Calculated properties

DFT-r2SCAN run on Ga3Fe2Mn(010) surface (No. 12) finished: γ_surf = 1.48 J/m²
r²SCAN+rVV10 run on wurtzite-stannite CdCu2SiS4(120) surface finished: γ_surf = 0.46 J/m²
DFT-r2SCAN run on AlCuTa(011) surface (No. 38) finished: γ_surf = 2.39 J/m²
DFT-r2SCAN run on V3B4(015) surface (No. 71) finished: γ_surf = 3.31 J/m²
DFT-r2SCAN run on Sn3Fe2Mn(010) surface (No. 65) finished: γ_surf = 1.03 J/m²
DFT-r2SCAN run on GaNi5As(113) surface (No. 123), treated as non-magnetic finished: γ_surf = 1.86 J/m²
r²SCAN+U run on NiGeO2(010) surface (No. 4) (remark: may be polar) finished: γ_surf = 0.70 J/m²
DFT-r2SCAN run on Na2Mg(SO4)2 (P-3), (0001) surface finished: γ_surf = 0.28 J/m²
DFT-r2SCAN run on Lu2MnSn2 (C2/m), (31-3) surface finished: γ_surf = 1.05 J/m²
r²SCAN+rVV10 run on Mg5Te4Se(10-10) surface (No. 156) finished: γ_surf = 0.44 J/m²
r²SCAN+rVV10 run on orthorhombic MgSiN2 (Pna21), (110) surface finished: γ_surf = 2.34 J/m²
DFT-r2SCAN run on MgMnTe2 (P-4m2), (001) surface finished: γ_surf = 0.47 J/m²
DFT-r2SCAN run on Rh2CeB2C(112) surface (No. 139) finished: γ_surf = 1.77 J/m²
DFT-r2SCAN run on AlKRb2O3(001) surface (No. 12) finished: γ_surf = 0.46 J/m²
DFT-r2SCAN run on Mg2Cd3TeS4 (P21), (001) surface finished: γ_surf = 0.41 J/m²
DFT-r2SCAN run on AlGaCu2S4(110) surface (No. 82) finished: γ_surf = 0.59 J/m²